First-principles data

With DFT-HSE06, we obtain for PtS [P42/mmc] a calculated bandgap energy of 1.64 eV. Experimentally, it has a band gap of 0.64 eV (tetragonal, B17, polycrystal, thermal gap, p-type).